| compound | space group | case | method | remark | result |
|---|---|---|---|---|---|
| dissociative attachment (e + SBr → S + Br⁻, gas phase) | - | - | r²SCAN-D4//ωB97X-D3(BJ) | not checked against measurements | thermochemical threshold energy at 0 K -0.64 eV |
| Si | - | Au on a lattice site, charge 0, spin 1/2, about C1 symmetry, nucleus: Au with 4 Si at 2.38 to 2.44 Å, part of the defect, 2.44 Å from the atom with the most spin | DD-PBE0 on HSE06 geometries | transition-metal guests' couplings missed their lab check; not the lowest state that a search found; the ground state is unsure; the orbital term is left out, and may be large | isotropic ¹⁹⁷Au hyperfine coupling a -30.3 MHz; axial ¹⁹⁷Au hyperfine coupling b (A∥ = a + 2b) -13.2 MHz |
| isolated neutral K–Ag atom pair | - | lowest state found, head-on (180° c.m. scattering), c.m. energies | scalar-relativistic LDA | not checked against measurements | distance of closest approach (at 1 eV) 1.932 Å; distance of closest approach (at 3 eV) 1.798 Å; distance of closest approach (at 10 eV) 1.572 Å; distance of closest approach (at 30 eV) 1.328 Å; distance of closest approach (at 100 eV) 1.045 Å; distance of closest approach (at 300 eV) 0.810 Å |
| a-InZnO (In:Zn = 1:3) | - | Zn atom (neighbours O at 1.98, 1.99, 2.00 and 2.01 Å; nearest metal Zn at 2.81 Å), quenched sample no. 4, free of defects | LAK ΔSCF on r²SCAN geometries | not checked against measurements; a learned potential made the glass | core-level Zn 2p binding-energy shift (relative to its element's mean in the defect-free film) -0.27 eV |
| hydroxylated monoclinic ZrO<sub>2</sub> (-111) surface with a bridging OH density of 4.5 nm⁻² | - | reaction O-H* + MoCl5 → O-MoCl4* + HCl at a full inhibitor layer of bis(dimethylamino)dimethylsilane (bound by SiMe2(NMe2)2 + H* → SiC4H12N* + C2H7N; 2.3 per nm²), less one molecule per cell,, 1.33 nm² supercell | ωB97M-V//r²SCAN+rVV10 | not checked against measurements | transition-state energy (relative to the separated reactants) -2.01 eV; activation barrier (from the adsorbed state) 1.94 eV; reaction energy (from the separated reactants to the adsorbed products) -3.60 eV; reaction energy (from the separated reactants to the separated products) -3.27 eV |
| AlClF(ads) on CoAl(110) with Al/Co termination | - | - | RPBE//rev-vdW-DF2 | the same calculation in rev-vdW-DF2 missed its lab check | formation energy (against Al(s), HCl(g), HF(g) and H2(g)) -3.34 eV |
| the third intermediate in the aqueous cleavage of the Si-N bond of Si(NH2)2F-NH2 (a cluster model of silicon nitride) by acid hydrolysis with H3O⁺ | - | 3 further explicit waters, etchant at 1 mol/L, associative path; at this point: adduct | ωB97M-V/SMD//B3LYP-D4 | - | Si-N Wiberg bond order (bond to the leaving group) 0.41; intrinsic atomic orbital charge on the central Si 1.82 e; intrinsic atomic orbital charge on the leaving N -0.77 e; Si-O Wiberg bond order (new bond) 0.62 |
| Si–N bond cleavage in Si(NH<sub>2</sub>)<sub>3</sub>-NH<sub>2</sub> (a silicon nitride cluster model) by HF<sub>2</sub>⁻ with NH<sub>4</sub>⁺ in aqueous solution | - | 1 M pre-complexed etchant, +3 explicit H2O, associative route, alternative to the lowest route found | ωB97M-V/SMD//B3LYP-D4 | this method missed its lab check; ωB97M-V's Si-N barriers are far below those from measured etch rates | Gibbs energy barrier at 25 °C (largest rise from the reactants or any minimum reached first) 30.3 kJ/mol |
| lone rhodium adatom at a B step on Rh(111) whose edge has magnesium in every second site | - | - | r²SCAN+rVV10 | the adatom is metastable, as it's lower once it enters or rearranges the surface; the slab's magnetism may be an artefact; the added element's arrangement is assumed | energy at the step's foot relative to the terrace -0.812 eV |
| interstitial H in amorphous In-Ga-Zn oxide (In:Ga:Zn = 4:1:1) | - | charge -1, as a hydroxyl whose O is bonded to In at 2.12 Å, Zn at 2.13 Å, In at 2.31 Å, with the next O 2.5 Å from H | r2SCAN | a learned potential made the glass; this method's wavenumbers just missed their lab check | harmonic O-H stretch wavenumber 3529 cm-1; O-H bond length 0.973 Å; Bader charge of H 0.54 e |
| wet-etch step in which aqueous F⁻ breaks the Al-N bond of the AlN cluster model Al(OH)<sub>2</sub>(H<sub>2</sub>O)-NHAl(OH)<sub>2</sub>(H<sub>2</sub>O) | - | 3 additional explicit H₂O, etchant at 1 mol L⁻¹, path starting with binding of the new group at the metal center | PBE0-D3(BJ)/SMD//B3LYP-D4 | this method missed its lab check; the metal has fewer neighbors than in many solids, so may react far more easily than its film; the metal may hold too few waters; ωB97M-V's barriers on metals are below measured ones; forms with a further bridge, which can be much lower, were left out | Gibbs energy barrier at 25 °C (largest rise from the reactants or any minimum reached first) 55.1 kJ/mol; log10 of the Eyring rate per bond in s⁻¹ (25 °C, 1 mol/L of etchant) 3.1 |
| regular In–O bond near the interface between amorphous InGaZnO<sub>4</sub> and amorphous Al<sub>2</sub>O<sub>3</sub> on top of it | - | 2.0 Å into the amorphous InGaZnO4 from interface 1, total charge 0, reaction: In-O + NH3 → In-NH2 + H-O | r2SCAN | one path at one site in one model; the bonds that change differ from those named; an end point may not be fully relaxed; more than one step, with one saddle converged; not checked against measurements | forward barrier 1.02 eV |
| 4H-SiC | P6<sub>3</sub>mc | defect pair of a F-on-C substitution and interstitial F, 4H polytype, charge +2, on the C site with 4 Si at 1.89 Å, atom: F with 2 Si at 1.76 to 1.80 Å and 1 F at 2.03 Å, part of the defect | PBEsol ΔSCF on r²SCAN geometries | such values missed their lab check, which had only other elements | core-level F 1s binding-energy shift (relative to F on C's site at charge +1) 0.53 eV |
| wurtzite AlN with Mg on 25% of the cation sites and Ti on 25% of the cation sites | - | stress-free, one quasi-random Al24Mg12Ti12N48 cell, single domain | HSE06 | not checked against measurements | elastic constant C11 304 GPa; elastic constant C12 137 GPa; elastic constant C13 123 GPa; elastic constant C33 214 GPa; elastic constant C44 98 GPa |
| short-circuited MoN(0001)/ZrO<sub>2</sub>(111)/MoN(0001) capacitor with a polar Pca2_1 film and N-terminated electrodes | - | thickness 6 cation planes, NiAs-structured MoN strained in plane to the ferroelectric, atomically sharp interfaces, monodomain, polarization with respect to the cubic fluorite phase | TASK on r²SCAN+rVV10 geometries | the same calculation in r2SCAN+rVV10 missed its lab check; an electrode reconstructed; includes any change in the interface's bonding | change in the electron barrier on polarization switching (pointing away from the electrode minus toward it) 0.34 eV |
| the gas-phase dissociative ionization e⁻ + InH2F → InH2⁺ + F + 2 e⁻ | - | - | B2GP-PLYP-D3(BJ)//ωB97X-D3(BJ) | not checked against measurements | thermochemical threshold energy at 0 K 11.72 eV |
| sapphire (Al<sub>2</sub>O<sub>3</sub>) | - | native O interstitial, charge +2, spin 1, about C1 symmetry, nucleus: O with 4 Al at 1.87 to 2.03 Å, 2.29 Å from the atom with the most spin | DD-PBE0 on HSE06 geometries | a lower, rearranged state exists; the ground state is unsure | isotropic ¹⁷O hyperfine coupling a -7.17 MHz; axial ¹⁷O hyperfine coupling b (A∥ = a + 2b) -6.27 MHz; quadrupole coupling eQVzz/h of ¹⁷O 1.85 MHz; net spin on the atom (in its Voronoi cell) 0.067 electrons |
| bare Si0.5Ge0.5(100), with buckled dimers (p(2×2)) | - | surface Si atom (bonded to 3 Ge, and to C of the adsorbate; 0.4 Å below the adsorbate-free surface's top heavy atom) beside reacted AlMe3 (split into C2H6Al (on Ge and Si) and CH3 (on Si)), coverage 0.82 per nm² | PBEsol ΔSCF on r²SCAN+rVV10 geometries | its lab check passed, but had no case like this; one random arrangement of the alloy; other products may be lower | core-level Si 2p3/2 binding energy (from the vacuum level of the adsorbate-free surface, calibrated to one measured line) 104.41 eV; core-level Si 2p3/2 binding-energy shift (relative to the substrate's own line) 0.12 eV |
| shorted capacitor of wurtzite Al0.67Sc0.33N (0001) on Ti-ended TiN(111) and under Ru(0001) | - | 8 cation planes thick, ordered alloy with zigzag chains of the rarer cation, rock-salt TiN and hcp Ru strained to fit the film, abrupt single-domain model, polarized toward the top interface | r²SCAN+rVV10 | not checked against measurements; the bottom electrode is strained by up to 5.6% | out-of-plane electric field in the film (negative if it opposes the polarization) 5.4 MV/cm |
| O at an interstitial site in amorphous In-Ga-Zn oxide (In:Ga:Zn = 2:3:1 at. ratio) | - | charge -1, with O bonded to Ga at 1.93 Å, Ga at 2.06 Å, Ga at 2.13 Å, In at 2.62 Å | r2SCAN | a learned potential made the glass | Bader charge of that O -1.05 e |
| amorphous mixed oxide of indium, gallium and zinc in the atomic proportions 3:1:2 | - | Zn atom (bonded to 4 O at 1.97 to 2.06 Å), quenched sample no. 5, free of defects | HSE06 on r²SCAN geometries | such values missed their lab check; a learned potential made the glass; the sign means little, as η is near 1 | quadrupole coupling C_Q of ⁶⁷Zn 15.6 MHz |
| uncovered (0001) face of ruthenium | - | O atom (in C4CrO4; bonded to C, and to Ru of the surface; O-C 1.22 Å, O-surface Ru 2.19 Å) of reacted Cr(CO)6 (split into C4CrO4 (on Ru) and 2 × CO (on Ru)), adsorbate coverage of 0.99 per nm² | PBEsol ΔSCF on r²SCAN+rVV10 geometries | not checked against measurements; other products may be lower | core-level O 1s binding-energy shift (relative to O bonded to C in gaseous Cr(CO)6, after adding the adsorbate-free surface's work function) -3.68 eV |
| an isolated pair of neutral Mg and Fe atoms | - | lowest electronic state found, positive if the Fe end is positive | scalar-relativistic r²SCAN | - | dipole moment (1.6 Å apart) 0.21 D; dipole moment (1.8 Å apart) 0.24 D; dipole moment (2 Å apart) 0.17 D; dipole moment (2.2 Å apart) 0.02 D; dipole moment (2.4 Å apart) -0.16 D |
| AlCl3-adsorbed hydroxylated anatase TiO2 (001) surface, 4.7 terminal OH groups/nm² | - | molecular adsorption, coverage 0.78 nm⁻² | RPBE-D3//r²SCAN+rVV10 | not checked against measurements; the real surface's reconstruction is left out; counts from the monomer, though the vapour can be largely dimers | adsorption energy (negative if bound) -1.97 eV |